Calculated properties

r2SCAN+SOC predicts that a (10-10) slab of Mo6Ta2Ti (P-31m, #162) (13.3 Å thick) (remark: doubtful: it includes the strain energy of another functional's geometry) has a surface energy of 2.9 J/m².
MEAM (force field) predicts that a (101) slab of Co4Mn (I4/m, #87) (8.7 Å thick) has a surface energy of 2.0 J/m².
r2SCAN+rVV10 gives a (11-20) slab of AlSr (R-3m, #166) (11.2 Å thick) a surface energy of 0.8 J/m².
HSE predicts that a (001) slab of CoHfSi2 (Cmcm, #63) (5.8 Å thick) (remark: doubtful: it includes the strain energy of another functional's geometry) has a surface energy of 1.8 J/m².
r2SCAN+SOC predicts that a (110) slab of FeCrVSi (F-43m, #216) (4.0 Å thick) (remark: doubtful: it includes the strain energy of another functional's geometry) has a surface energy of 2.1 J/m².
HSE predicts that a (010) slab of Tl2NaKO2 (Cm, #8) (5.3 Å thick) has a surface energy of 0.3 J/m².
CHGNet 0.3.0+D3(BJ) (machine-learned potential) gives a (110) slab of PdK2F4 (C2/m, #12) (5.0 Å thick) a surface energy of 0.4 J/m².
PET-OMAD-S (machine-learned potential) predicts that the (101) surface of TiNb4Ge3 (I4/mcm) (4.5 Å film) has a surface energy of 2.0 J/m².
r²SCAN gives a (001) slab of CdAs2 (P21/c, #14) (12.3 Å thick) a surface energy of 0.5 J/m².
DFT-LDA predicts that a (11-20) slab of SnIn2Ni6Sb (P-6m2, #187) (8.3 Å thick) (remark: doubtful: it includes the strain energy of another functional's geometry) has a surface energy of 1.4 J/m².
HSE predicts that a (110) slab of CuAgScY (P4mm, #99) (11.9 Å thick) (remark: doubtful: it includes the strain energy of another functional's geometry) has a surface energy of 1.1 J/m².
GGA-PBEsol gives a (100) slab of MnBaN3 (Cmcm, #63) (8.3 Å thick) a surface energy of 1.1 J/m².
r²SCAN gives a (001) slab of MgCaGe (Pnma, #62) (16.6 Å thick) a surface energy of 0.9 J/m².
HSE03+SOC gives a (100) slab of AlPt2Mg (I4/mmm, #139) (8.2 Å thick) (remark: doubtful: it includes the strain energy of another functional's geometry) a surface energy of 1.5 J/m².
optB88-vdW gives a (10-10) slab of InRh2Ba (P63/mmc, #194) (12.0 Å thick) (remark: doubtful: it includes the strain energy of another functional's geometry) a surface energy of 1.4 J/m².
r²SCAN predicts that the (100) surface of Pt2CuAl (I4/mmm) (9.9 Å film) has a surface energy of 2.1 J/m².